DFT results

Q: What does HSEsol give for Al2GaInP4 (Amm2) (under biaxial strain of -0.5% in the (001) plane)?
A: The calculated electronic band gap is 2.00 eV.

Q: What does EAM (force field) give for niobium metal (Fddd) (remark: without LO-TO splitting)?
A: The highest optical phonon frequency at Γ is 185 cm⁻¹.